Simulation summary

When Ag on Zn's site next to Al on Zn's site in wurtzite ZnO (space group P63mc) (charge 0, C1 symmetry, atom: the defect's Al, with 4 O as neighbours) is calculated with r²SCAN, the largest eigenvalue of the on-site force-constant matrix (all other atoms held fixed) is 29.4 eV/Å², the on-site force constant along the intermediate principal axis (all other atoms fixed) is 24.2 eV/Å² and the on-site IFC (softest axis, other atoms fixed) is 23.5 eV/Å².
We ran RPBE//rev-vdW-DF2 on the elementary step CCOH* + * → CCO* + H* on Ir(100) (remark: not checked against measurements) and found that its surface reaction energy ΔE, each adsorbate in its own cell is -0.52 eV.
When the reaction CHCHCCHCHCHO* + O* → CHCHCCHCHCO* + OH* on the Rh(100) surface is calculated with r²SCAN+rVV10//rev-vdW-DF2 (remark: not checked against measurements), the surface reaction energy ΔE, each adsorbate in its own cell is -0.43 eV.
We ran ωB97X-D3(BJ) on the gas-phase ligand exchange SiBr4 + Ga(CH3)3 → SiBr3CH3 + Ga(CH3)2Br and found that its ΔS‡(298 K, 1 bar) relative to separated reactants on the singlet surface is -186.4 J/(mol K) and its ZPVE term in the enthalpy barrier for the singlet channel with respect to infinitely separated reactants is 8.1 kJ mol⁻¹.
We ran r²SCAN on F substituting for O in hexagonal La2O3 (space group P-3m1) (O sublattice position coordinated by 6 La atoms, mean separation 2.73 Å, total spin magnetization 1 μB (charge state 0), 0 μB (charge state -1), metastable state of the -1 defect) (remark: one charge would lose its carrier to a band; the host also self-traps holes; such values missed their lab check) and found that its 0 K emission peak width (FWHM) for capture of a VBM hole by the -1 charge state is 0.39 eV.
When SiI3N(C(CH3)(NCH3))(CH3) on the NiSi(010) surface terminated by both Ni and Si (axes b < a < c) is calculated with rev-vdW-DF2 (remark: a lower, chelated state may have been missed), the nearest surface Si distance from adsorbate N is 1.76 Å, the nearest surface Si distance from adsorbate C is 2.03 Å, the nearest surface Ni distance from adsorbate I is 2.63 Å, the largest C-N bond length inside the adsorbate is 1.54 Å, the adsorbate C–C bond length is 1.53 Å and the r(N–Si) within the adsorbate is 1.72 Å.
We ran transition-state theory on r²SCAN+rVV10 on Fe_1 on monolayer WS2 (remark: this method missed its lab check on barriers) and found that its k_hop per path along the easiest direction (T = 25 °C) is 0.041 s⁻¹, its k_hop per path along the easiest direction (T = 100 °C) is 30 s⁻¹, its k_hop per path along the easiest direction (T = 250 °C) is 54000 s⁻¹ and its k_hop per path along the easiest direction (T = 400 °C) is 3.5e+06 s⁻¹.
We ran optB86b-vdW on r²SCAN geometries on diffusion of interstitial Cr in hexagonal Ti2AlN (space group P63/mmc) (remark: not checked against measurements) and found that its Em in the (001) plane is 0.31 eV, its upper bound on the 3D migration barrier is 4.85 eV and its solution energy at the highest saddle point, relative to bulk Cr is 3.52 eV.
When an intermediate of the gas-phase ligand exchange TiCpCl3 + Al(CH3)3 → Ti(CH3)Cl3 + Al(CH3)2Cp (singlet, with both the old and the new bonds) is calculated with ωB97X-D3(BJ), the r_Al–C (bond formed during the reaction) is 2.06 Å and the Mayer bond order of the new Al–C bond made by the reaction is 1.00.
We ran HISS on a pair made of a Bi substitutional and a Bi substitutional in diamond cubic Si (space group Fd-3m) (overall spin moment 1 μB when the defect charge is +1, 0 μB when it is 0) (remark: one charge is never the lowest (negative U); it has rearranged away from the named sites; the pair isn't bound at some charges) and found that its configuration coordinate displacement ΔQ for the +1/0 transition is 13.95 amu^½ Å and its peak atomic displacement for the +1/0 charge-state pair is 0.81 Å.
When a C vacancy near the interface of SiO2 on the polar faces of 4H-SiC (model 3) (5.8 Å into the 4H-SiC from interface 2, the C face, (000-1), of 4H-SiC against SiO2, at a site bonded to 4 Si) is calculated with HSE06 (remark: one site in one model), the total spin moment in charge state 0 is 0.00 μB and the closest Si–Si distance across the vacancy at charge 0 is 2.61 Å.
When the reaction Ga-N-H* + AlMe3 → Ga-N-AlMe2* + CH4 (next cycle's ligand exchange; following N-H* + GaMe3 → N-GaMe2* + CH4 and then N-GaMe2* + NH3 → N-GaMe(NH2)* + CH4 and then N-GaMe(NH2)* + NH3 → N-Ga(NH2)2* + CH4; the grafted Ga is bonded to one N and one NH2 of the surface) on β-Si3N4(0001) with 6.0 NH2 and 6.0 NH per nm² (1.50 nm² cell) is calculated with HSE06-D3(BJ)//r²SCAN+rVV10, the theoretical HOMO–LUMO gap of the thin slab before reaction (including surface states) is 4.24 eV, the slab HOMO energy vs. vacuum before reaction is -5.10 eV, the lowest unoccupied orbital energy of the unreacted slab on the vacuum scale is -0.86 eV, the theoretical band gap Eg of the thin slab with surface states at the transition-state geometry is 4.34 eV, the theoretical post-reaction bandgap of the thin slab with surface states included and any volatile product desorbed is 4.25 eV and the position of the slab's highest filled level on the vacuum scale following the reaction and release of any volatile product is -5.21 eV.
We ran G0W0@ωB97X-D3(BJ)//ωB97X-D3(BJ) on gaseous GaMe2(SMe) (name: (methanethiolato)dimethylgallium) (remark: not checked against measurements) and found that its electron binding energy of occupied level 2, numbered downward from the highest with degenerate levels taken together is 9.7 eV, its electron binding energy of occupied level 3, numbered downward from the highest with degenerate levels taken together is 10.2 eV, its electron binding energy of occupied level 4, numbered downward from the highest with degenerate levels taken together is 12.2 eV, its electron binding energy of occupied level 5, numbered downward from the highest with degenerate levels taken together is 14.0 eV, its electron binding energy of occupied level 6, numbered downward from the highest with degenerate levels taken together is 14.9 eV and its electron binding energy of occupied level 7, numbered downward from the highest with degenerate levels taken together is 19.8 eV.
We ran r²SCAN on r²SCAN+rVV10 geometries on a C atom (in C2H5; bonded to 3 H and C) of reacted AlEt3 (split into C4H10Al (on Al and N) and C2H5 (on Al)) on clean (10-10) surface of AlN (adsorbed at an areal density of 1.08/nm²) (remark: other products may be lower) and found that its ground-state Bader charge of C is -0.13 e, its QTAIM charge of C in the presence of the core hole, including the hole's charge is -1.17 e and its Bader electrons gained by the adsorbate upon core-hole creation (overestimates the charge transfer) is 0.18.
When the Σ3 (111)[1-10] symmetric tilt CSL boundary in CsCl-type RuAl with Ru substituted by Zn (lowest-energy site, one solute atom per 0.62 nm²) is calculated with r²SCAN, the d_min(Zn-Ru) at the Zn solute is 2.46 Å, the d_min(Zn-Al) at the Zn solute is 2.52 Å, the net atomic charge of the Zn solute (Bader) is -0.51 e and the volume of the Voronoi polyhedron around the Zn solute is 13.7 Å3.
When an O atom (bonded to 1 Ga and 2 Zn; 3.37 Å from the defect) at interstitial H (charge -1; as a hydroxyl; nearest metals Ga at 2.5 Å, Zn at 2.5 Å, In at 3.0 Å, In at 3.0 Å and Ga at 3.0 Å) in amorphous In-Ga-Zn oxide (In:Ga:Zn = 1:3:6) is calculated with LAK on r²SCAN geometries (remark: such values missed their lab check; a learned potential made the glass; it may ionize in a larger cell; metals trap two of the electrons, and in HSE06 such forms are almost never as stable as charge +1), the ¹⁷O C_Q is 4.07 MHz.
We ran r²SCAN+rVV10 on the reaction Al-O + HCl → Al-Cl + H-O of one molecule with one Al-O bond in amorphous Al2SiO5 (at one 1.75 Å bond picked as typical, with the attacked Al bonded to 4 O, and the leaving O to 1 Si and 2 Al at angles of 116° and 150° to the bond) (remark: a learned potential made the glass) and found that its theoretical Eg (Γ point, unreacted cell without the molecule) is 4.53 eV and its theoretical Γ–Γ gap of the periodic cell at the reactant-complex geometry is 4.56 eV.
We ran r²SCAN+rVV10 on one Ne atom in amorphous phase of MgAl2O4 (lowest-energy site in one cell, centered 2.49 Å from the nearest atom of the pristine glass, shortest contact Ne–Mg 2.50 Å) (remark: not checked against measurements; a learned potential made the glass) and found that its insertion energy (from the gas phase, negative when bound) is 0.02 eV and its ΔZPE of dissolution is 0.03 eV.
When the gas-phase adduct of Ta(CH3O)3(OH)2 with H2O preceding protonolysis to Ta(CH3O)2(OH)3 and CH3OH (spin multiplicity 1) is calculated with PW6B95-D3(BJ)//ωB97X-D3(BJ) (remark: not checked against measurements), the enthalpy relative to the separated reactants at 298 K is -39.7 kJ mol⁻¹.
When a Ta atom (in C12H29N3Ta; bonded to 3 N, and to 3 O of the surface) of the adsorbed product of the step O-H* + Ta(NtBu)(NEt2)3 → O-Ta(NtBu)(NEt2)2* + HNEt2 on surface-hydroxylated m-ZrO2(001) (7.5 OH_br/nm²) (adsorbed at an areal density of 0.93/nm²) is calculated with r²SCAN+rVV10 (remark: the product may have lower forms), the smallest bonded Ta–N distance is 1.78 Å, the d_max(Ta–N) is 2.13 Å, the shortest adsorbate–surface Ta–O distance is 2.15 Å, the maximum bond length r_max(Ta–O_surf) is 2.35 Å and the vertical position with respect to the top non-H surface atom prior to adsorption is 1.2 Å.
We ran HSE06 at r²SCAN's lattice on a pair made of P substituting for Si and a Zr vacancy in zircon-type ZrSiO4 (charge -1, C1 symmetry, local vibrational mode: the highest of 3 found about its light atoms, mainly a stretch of O-P) (remark: its lab check passed, but had no case like this) and found that its harmonic vibrational frequency is 1190 1/cm.
We ran ωB97M-V//ωB97X-D3(BJ) on gaseous MnCp(CO)(NCMe)⁻ (quartet, rearranged, anion of: (acetonitrile)(carbonyl)(cyclopentadienyl)manganese) (remark: a ground state's spin is unsure; spin-contaminated) and found that its Eel(doublet) − Eel(quartet) is 0.12 eV.
We ran transition-state theory on HSE06-D3(BJ)//r²SCAN+rVV10 on the etch step *GaF + *NH + HCl(g) → *GaF-Cl + *NH-H (HCl splitting its H-Cl bond over GaF and NH) on GaN(10-10), with one F on each top Ga and one H on each top N (0.99 nm² cell) (remark: not checked against measurements) and found that its log10 reaction rate (s⁻¹ per free site, from gas, 1 Torr, 25 °C) is -23.5, its log10 reaction rate (s⁻¹ per free site, from gas, 1 Torr, 250 °C) is -12.5, its log10 reaction rate (s⁻¹ per free site, from gas, 1 Torr, 600 °C) is -6.5, its decadic logarithm of the barrier-crossing rate constant in s⁻¹ from the adsorbed state at 25 °C is -21.7, its decadic logarithm of the barrier-crossing rate constant in s⁻¹ from the adsorbed state at 250 °C is -7.6 and its decadic logarithm of the barrier-crossing rate constant in s⁻¹ from the adsorbed state at 600 °C is -0.1.
When a pair made of Hf substituting for Al and La substituting for Al in alpha-Al2O3 (lowest-energy configuration for each charge state) is calculated with r²SCAN (remark: the supercell may bias an open shell's anisotropy; not checked against measurements), the minimum principal component of the elastic dipole tensor for q = 0 (positive = expansive) is 32.1 eV, the intermediate eigenvalue of the elastic dipole tensor in charge state 0 (positive for lattice expansion) is 57.5 eV and the largest principal value of the elastic dipole tensor in charge state 0 (positive for lattice expansion) is 57.5 eV.